Simulation summary

At the r2SCAN+rVV10 level, ZnCu₂SiSe₃S (Cm, #8) shows a calculated density of 5.08 g/cc, an energy relative to competing phases of 9 meV per atom and a cohesion energy of 3.76 eV atom⁻¹. At the r²SCAN level, the Lu-Ag-Pb compound LuAgPb (P6̄2m, #189) shows a calculated density of 11.49 g/cc, an energy relative to competing phases of 20 meV per atom, a cohesion energy of 3.70 eV atom⁻¹ and an electronic density of states at the Fermi level N(EF) of 0.12 per eV per atom. According to r²SCAN, HfRhGe₂ (hafnium rhodium germanide) (Pbam, #55) has a calculated density of 10.94 g/cc, an energy relative to competing phases of 48 meV per atom, a cohesion energy of 5.54 eV atom⁻¹ and an electronic density of states at the Fermi level N(EF) of 0.53 per eV per atom. According to r2SCAN+rVV10, ZrNbSe4 (P2/m) has a calculated density of 5.86 g/cc, an energy relative to competing phases of 59 meV per atom, a cohesion energy of 5.16 eV atom⁻¹ and an electronic density of states at the Fermi level N(EF) of 0.41 per eV per atom. According to r²SCAN, Cu₅₆Si₈N (F4̄3m, #216) (no spin) has a calculated density of 8.43 g/cc, a cohesion energy of 4.00 eV atom⁻¹ and an electronic density of states at the Fermi level N(EF) of 0.254 per eV per atom. Experiment gives Bi2Te2S (R-3m) a density of 7.4 g/cm³ (tetradymite, specific gravity of mineral). At the r2SCAN+rVV10 level, tetradymite (Bi₂Te₂S) shows a calculated density of 7.31 g/cc, an energy relative to competing phases of -10 meV per atom and a cohesion energy of 2.95 eV atom⁻¹. At the r2SCAN+rVV10 level, the Sr-Zn-Bi compound SrZnBi₂ (I4/mmm, #139) shows a calculated density of 8.10 g/cc, an energy relative to competing phases of 18 meV per atom, a cohesion energy of 2.72 eV atom⁻¹ and an electronic density of states at the Fermi level N(EF) of 0.16 per eV per atom. According to r²SCAN, HgS2O7 (P-1) has a calculated density of 4.11 g/cc, an energy relative to competing phases of 6 meV per atom and a cohesion energy of 3.77 eV atom⁻¹.